First-principles data

[DFT (PBEsol)] Ti-In compound Ti5In6 (space group Immm): volume per atom = 19.4 Å³/atom
[HSE12] MgCu2SiS2Se2 (space group Fmm2): volume per atom = 20.4 Å³/atom
[DFT (PBEsol)] CdAs2 (space group I4122): volume per atom = 24.7 Å³/atom
[DFT (LDA)] Sc-Zn-Sn compound Sc2Zn2Sn (space group C2/m): volume per atom = 18.0 Å³/atom
[PET-OMat-S (machine-learned potential)] Zr4Ti2BSb2 (space group Amm2): volume per atom = 19.5 Å³/atom
[SevenNet-0 (machine-learned potential)] Ti2Fe2CoIrIn2 (space group P-4m2): volume per atom = 14.7 Å³/atom
[r2SCAN+D3(BJ)] Sn3GeP4 (space group C2/m): volume per atom = 25.4 Å³/atom
[vdW-DF3-opt2] ordered ZnGeTe0.75Se0.25 (space group P3m1): volume per atom = 22.0 Å³/atom
[DFT (r2SCAN)] indium gallium aluminum arsenide In3GaAl8As12 (space group Cm): volume per atom = 24.1 Å³/atom
[N12] lanthanum antimonide LaSb2 (space group P4/nmm): volume per atom = 28.8 Å³/atom
[DFT (r2SCAN)] ordered Zr0.75Ti0.25MoGe (space group Pm): volume per atom = 17.1 Å³/atom
[DFT (r2SCAN)] aluminum indium antimonide Al2InSb3 (space group Cmc21): volume per atom = 31.3 Å³/atom
[hybrid DFT (HSE06)] rubidium copper gold iodide Rb2CuAuI6 (space group I4/mmm): volume per atom = 41.8 Å³/atom
[DFT (PBEsol)] BaSrAg6In (space group P3m1): volume per atom = 23.1 Å³/atom
[DFT (r2SCAN)] Mg2Pd5Al (space group Pbam): volume per atom = 14.9 Å³/atom
[DFT (LDA)] ordered InGaTe1.5S1.5 (space group Cm): volume per atom = 25.5 Å³/atom